First-principles data

r2SCAN predicts that orthorhombic NaAl(CO$_3$)(OH)$_2$ in #74 has a ΔE(VB1–VB2) of 0.03 eV.
r²SCAN+rVV10 gives triclinic C$_{24}$H$_{26}$N$_4$ in #2 a ΔE(VB1–VB2) of 0.01 eV.
r2SCAN predicts that monoclinic ZnCr$_2$O$_7$ in #4 has a ΔE(VB1–VB2) of 0.00 eV.
r²SCAN+rVV10 predicts that orthorhombic Cs$_2$LiSrBr$_5$ in #36 has a ΔE(VB1–VB2) of 0.00 eV.
r²SCAN+rVV10 predicts that Rb2TiBr2Cl4 in I4/mmm has a ΔE(VB1–VB2) of 0.00 eV.
r²SCAN+rVV10 gives Fr2KTbI6 in Fm-3m a ΔE(VB1–VB2) of 0.00 eV.
r2SCAN gives orthorhombic BaCa$_2$ZnO$_4$ in #63 a ΔE(VB1–VB2) of 0.00 eV.
r²SCAN+rVV10 gives rhombohedral ordered Hg$_{0.2}$Cd$_{0.8}$Te in #160 a ΔE(VB1–VB2) of 0.00 eV.